DFT results

PET-OMAD-S (machine-learned potential) predicts that HfPt₃Zn₃Zr₂ (space group #38) has an average volume per atom of 16.9 Å³/atom. PBEsol gives C₄GeSi₃ (space group #115) a total (electronic + ionic) dielectric constant of 10.6.